{"formula": "tantalum niobium carbide TaNbC2", "sg": "P-6m2", "xc": "DFT (PBE)", "energy of formation [eV per atom]": -0.2}
{"formula": "wurtzite AlN", "sg": "P63mc", "case": "+0.75% biaxial strain in the (0001) plane", "xc": "DFT (PBE)", "lowest optical phonon at the zone centre (negative if imaginary) [cm⁻¹]": 239.5, "mean electronic relative permittivity": 4.562, "expt.": "unstrained AlN (P63mc): electronic permittivity = 4.6"}
{"formula": "vanadium nickel lead silicide V4Ni4PbSi3", "sg": "P-43m", "xc": "MACE-MPA-0 (machine-learned potential)", "bulk modulus [GPa]": 138}
{"formula": "BN (boron nitride)", "case": "free-standing 2D crystal", "xc": "r²SCAN+D3(BJ)", "ionization potential [eV]": 6.0}
{"formula": "NaCl-type cesium iodide", "case": "under biaxial strain of +3% in the (001) plane, other dimensions fixed", "xc": "PBE+D3(BJ)+SOC", "calculated smallest direct gap [eV]": 3.581, "expt.": "unstrained CsI (Pm-3m): band gap = 6.2 eV"}
{"formula": "MgHg2ZnO4", "sg": "Pmmm", "case": "at 16 GPa", "xc": "r2SCAN meta-GGA", "lattice constant a [Å]": 3.203, "lattice constant b [Å]": 4.491, "lattice constant c [Å]": 6.390, "density [g/cm³]": 10.02, "mean distance to the nearest neighbour [Å]": 2.244, "shortest distance from Mg to its first shell of neighbours [Å]": 2.240}
{"formula": "baddeleyite-type hafnium oxide", "case": "under biaxial strain of +1.5% in the (001) plane, other dimensions fixed", "xc": "PET-MAD-S 1.6+D3(BJ) (machine-learned potential)", "energy relative to the unstrained cell [meV/atom]": 8.692, "mean in-plane stress, positive in tension [GPa]": 7.836}
{"formula": "Mo4Se5S3", "sg": "Cm", "case": "+0.5% uniaxial strain along [010]", "xc": "r²SCAN+D3(BJ)", "hole mass (harmonic mean over directions) [m_e]": 0.840, "energy relative to the unstrained cell [meV/atom]": 0.240, "uniaxial stress, positive in tension [GPa]": 0.915}